[HSEsol] SrSiAs₂O₈ [C2/m, monoclinic], (1 0 0) surface plane, slab thickness = 3.9 Å: electron affinity = 5.51 eV
[WC] BaAu3Bi3 [P63/m], (0001) surface, 7.2 Å film: electron affinity = 3.48 eV